Calculated properties

tetragonal HgPbSe₂ [P4̄m2, no. 115]; LDA (VWN) (remark: doubtful: the gap is so narrow that the bands may be crossed or inverted); calculated VBM–CBM gap: 0.0 eV